With PW6B95-D3(BJ)//ωB97X-D3(BJ), we obtain for the gas-phase protolysis SiH3N(CH3)2 + (CH3)3CNH2 → SiH2(N(CH3)2)(NHC(CH3)3) + H2 a ΔH_rxn at 298 K of -61.1 kJ mol⁻¹. With CCSD(T)//ωB97X-D3(BJ), we obtain for the bimolecular gas-phase exchange TaH₂F₃ + AlH₃ → TaH₃F₂ + AlH₂F (remark: not checked against measurements) a ΔH_rxn at 298 K of -27.2 kJ mol⁻¹. Calculations on the addition reaction WOCl₄ + HCOOH → W(HCOO)(OH)Cl₄ in the gas phase with ωB97M-V//ωB97X-D3(BJ) (remark: not checked against measurements) yield a ΔH_rxn at 298 K of 38.3 kJ mol⁻¹, a Gibbs free energy of reaction at 100 °C and 1 bar of 94.3 kJ mol⁻¹, a Gibbs free energy of reaction at 200 °C and 1 bar of 109.9 kJ mol⁻¹, a Gibbs free energy of reaction at 300 °C and 1 bar of 125.3 kJ mol⁻¹ and a Gibbs free energy of reaction at 400 °C and 1 bar of 140.5 kJ mol⁻¹. With PBE0-D3(BJ)//ωB97X-D3(BJ), we obtain for the bimolecular gas-phase insertion step GeH₂ + HfF₄ → Hf(GeH₂F)F₃ (remark: the same calculation in ωB97M-V missed its lab check on transition metals' reaction enthalpies; the bond is only partly broken in the product) a ΔH_rxn at 298 K of -63.6 kJ mol⁻¹. With ωB97M-V//ωB97X-D3(BJ), we obtain for the gas-phase conversion of AlH(CH₃)₂ to Al(CH₃S)(CH₃)₂ via protonolysis by CH₃SH with release of H₂ a ΔH_rxn at 298 K of -97.9 kJ mol⁻¹, a Gibbs free energy of reaction at 100 °C and 1 bar of -81.7 kJ mol⁻¹, a Gibbs free energy of reaction at 200 °C and 1 bar of -77.2 kJ mol⁻¹, a Gibbs free energy of reaction at 300 °C and 1 bar of -73.0 kJ mol⁻¹ and a Gibbs free energy of reaction at 400 °C and 1 bar of -68.8 kJ mol⁻¹. With PW6B95-D3(BJ)//ωB97X-D3(BJ), we obtain for the bimolecular gas-phase exchange TaH₂(CH₃)Cl₂ + AlH₃ → TaH₃Cl₂ + AlH₂(CH₃) (remark: not checked against measurements) a ΔH_rxn at 298 K of -1.8 kJ mol⁻¹. Calculations on the reaction of VCl₄ with SiH₄ to form V(SiH₃)Cl₃ and HCl in the gas phase with PBE0-D3(BJ)//ωB97X-D3(BJ) (remark: not checked against measurements) yield a ΔH_rxn at 298 K of 101.3 kJ mol⁻¹. Calculations on the (EtCp)Rh(CO)2 + HBr gas-phase protolysis to RhBr(CO)₂ + EtCpH (EtCpH: 1-ethylcyclopentadiene) with PBE0-D3(BJ)//ωB97X-D3(BJ) (remark: the same calculation in ωB97M-V missed its lab check on transition metals' reaction enthalpies) yield a ΔH_rxn at 298 K of 79.2 kJ mol⁻¹. Calculations on the reaction of NbBr₅ with SiH₂Cl₂ to form Nb(SiHCl₂)Br₄ and HBr in the gas phase with ωB97M-V//ωB97X-D3(BJ) (remark: not checked against measurements; an atom bridges the metal and another atom in the product) yield a ΔH_rxn at 298 K of 75.5 kJ mol⁻¹, a Gibbs free energy of reaction at 100 °C and 1 bar of 80.7 kJ mol⁻¹, a Gibbs free energy of reaction at 200 °C and 1 bar of 82.5 kJ mol⁻¹, a Gibbs free energy of reaction at 300 °C and 1 bar of 84.3 kJ mol⁻¹ and a Gibbs free energy of reaction at 400 °C and 1 bar of 86.1 kJ mol⁻¹. Calculations on the gas-phase reaction Mo(CO)5 + Si(OH)(NH2)3 → MoH(OSi(NH2)3)(CO)5 (second reactant: a molecular model of a silanol on nitride; surface modeled: silicon nitride) with ωB97M-V//ωB97X-D3(BJ) (remark: not checked against measurements; the path may end in a higher isomer of the product) yield a ΔH_rxn at 298 K of -15.3 kJ mol⁻¹, a Gibbs free energy of reaction at 100 °C and 1 bar of 50.7 kJ mol⁻¹, a Gibbs free energy of reaction at 200 °C and 1 bar of 69.4 kJ mol⁻¹, a Gibbs free energy of reaction at 300 °C and 1 bar of 88.0 kJ mol⁻¹ and a Gibbs free energy of reaction at 400 °C and 1 bar of 106.5 kJ mol⁻¹. With ωB97M-V//ωB97X-D3(BJ), we obtain for the reaction of NbBr₅ with Si₂Cl₆ to form Nb(SiCl₃)Br₄ and SiBrCl₃ in the gas phase (remark: not checked against measurements; an atom bridges the metal and another atom in the product) a ΔH_rxn at 298 K of -1.6 kJ mol⁻¹, a Gibbs free energy of reaction at 100 °C and 1 bar of -3.9 kJ mol⁻¹, a Gibbs free energy of reaction at 200 °C and 1 bar of -4.8 kJ mol⁻¹, a Gibbs free energy of reaction at 300 °C and 1 bar of -5.8 kJ mol⁻¹ and a Gibbs free energy of reaction at 400 °C and 1 bar of -6.9 kJ mol⁻¹. With r2SCAN-D4//ωB97X-D3(BJ), we obtain for the oxidative addition reaction Mo(C₆H₆)(CO)₂ + Si₂H₆ → Mo(C₆H₆)(SiH₃)₂(CO)₂ in the gas phase (remark: the same calculation in ωB97M-V missed its lab check on transition metals' reaction enthalpies; the path may end in a higher isomer of the product) a ΔH_rxn at 298 K of -173.1 kJ mol⁻¹. With ωB97M-V//ωB97X-D3(BJ), we obtain for the gas-phase silylation Hf(N(CH3)2)4 + SiHCl3 → Hf(N(CH3)2)3(SiCl3) + HN(CH3)2 (remark: not checked against measurements) a ΔH_rxn at 298 K of 46.4 kJ mol⁻¹, a Gibbs free energy of reaction at 100 °C and 1 bar of 51.7 kJ mol⁻¹, a Gibbs free energy of reaction at 200 °C and 1 bar of 53.0 kJ mol⁻¹, a Gibbs free energy of reaction at 300 °C and 1 bar of 54.4 kJ mol⁻¹ and a Gibbs free energy of reaction at 400 °C and 1 bar of 55.9 kJ mol⁻¹. With ωB97M-V//ωB97X-D3(BJ), we obtain for the oxidative addition reaction Ru(PF₃)₄ + HCl → RuHCl(PF₃)₄ in the gas phase (remark: this method missed its lab check on transition metals' reaction enthalpies) a ΔH_rxn at 298 K of -187.6 kJ mol⁻¹, a Gibbs free energy of reaction at 100 °C and 1 bar of -129.7 kJ mol⁻¹, a Gibbs free energy of reaction at 200 °C and 1 bar of -113.8 kJ mol⁻¹, a Gibbs free energy of reaction at 300 °C and 1 bar of -98.0 kJ mol⁻¹ and a Gibbs free energy of reaction at 400 °C and 1 bar of -82.3 kJ mol⁻¹. With PBE0-D3(BJ)//ωB97X-D3(BJ), we obtain for Al(N(CH₃)₂)3 + NH₂ → Al(CH₃NCH₂)(N(CH₃)₂)2 + NH₃ in the gas phase a ΔH_rxn at 298 K of -70.6 kJ mol⁻¹. Calculations on the vapor-phase conversion of RhCl₃ to Rh(CH₃CH(CH₃)O)Cl₂ by protonolysis with CH₃CH(CH₃)OH (byproduct HCl) with r2SCAN-D4//ωB97X-D3(BJ) (remark: the same calculation in ωB97M-V missed its lab check on transition metals' reaction enthalpies; a ground state's spin is unsure) yield a ΔH_rxn at 298 K of -10.6 kJ mol⁻¹. Calculations on the gas-phase conversion of HfH₂I₂ to HfH₃I via protonolysis by H₂ with release of HI with PBE0-D3(BJ)//ωB97X-D3(BJ) (remark: the same calculation in ωB97M-V missed its lab check on transition metals' reaction enthalpies) yield a ΔH_rxn at 298 K of 191.0 kJ mol⁻¹. Calculations on the gas-phase addition CrO2Cl2 + NH3 → Cr(NH2O)(OH)Cl2 with CCSD(T)//ωB97X-D3(BJ) (remark: not checked against measurements) yield a ΔH_rxn at 298 K of -9.6 kJ mol⁻¹. With ωB97M-V//ωB97X-D3(BJ), we obtain for the gas-phase conversion of SiHCl₂I to SiCl₂I₂ via protonolysis by HI with release of H₂ a ΔH_rxn at 298 K of -55.5 kJ mol⁻¹, a Gibbs free energy of reaction at 100 °C and 1 bar of -42.1 kJ mol⁻¹, a Gibbs free energy of reaction at 200 °C and 1 bar of -38.6 kJ mol⁻¹, a Gibbs free energy of reaction at 300 °C and 1 bar of -35.2 kJ mol⁻¹ and a Gibbs free energy of reaction at 400 °C and 1 bar of -31.9 kJ mol⁻¹. With r2SCAN-D4//ωB97X-D3(BJ), we obtain for the bimolecular gas-phase exchange Ti(CH₃)Cl₃ + SiH(CH₃)₃ → TiHCl₃ + Si(CH₃)₄ (remark: not checked against measurements) a ΔH_rxn at 298 K of 20.2 kJ mol⁻¹. With PW6B95-D3(BJ)//ωB97X-D3(BJ), we obtain for the gas-phase protolysis MnCp2 + PH3 → Mn(PH2)Cp + CpH (remark: the same calculation in ωB97M-V missed its lab check on transition metals' reaction enthalpies; a ground state's spin is unsure) a ΔH_rxn at 298 K of 69.9 kJ mol⁻¹. Calculations on the gas-phase abstraction Rh(MeCp)(chd) + NH2 → Rh(cyclo[CH2CHCHCHCHCH])(MeCp) + NH3 (chd: 1,3-cyclohexadiene) with ωB97M-V//ωB97X-D3(BJ) (remark: this method missed its lab check on transition metals' reaction enthalpies) yield a ΔH_rxn at 298 K of -108.9 kJ mol⁻¹, a Gibbs free energy of reaction at 100 °C and 1 bar of -113.4 kJ mol⁻¹, a Gibbs free energy of reaction at 200 °C and 1 bar of -114.5 kJ mol⁻¹, a Gibbs free energy of reaction at 300 °C and 1 bar of -115.6 kJ mol⁻¹ and a Gibbs free energy of reaction at 400 °C and 1 bar of -116.7 kJ mol⁻¹. With PBE0-D3(BJ)//ωB97X-D3(BJ), we obtain for the gas-phase Ir(hfac)(CO) + SiH₂Cl₂ oxidative addition yielding IrH(SiHCl₂)(hfac)(CO) (hfac: hexafluoroacetylacetonate) (remark: the same calculation in ωB97M-V missed its lab check on transition metals' reaction enthalpies) a ΔH_rxn at 298 K of -274.2 kJ mol⁻¹. With PBE0-D3(BJ)//ωB97X-D3(BJ), we obtain for the gas-phase ligand exchange Ta(CH3)3Cl2 + SiH3N(CH3)2 → Ta(N(CH3)2)(CH3)3Cl + SiH3Cl (remark: not checked against measurements) a ΔH_rxn at 298 K of 20.8 kJ mol⁻¹.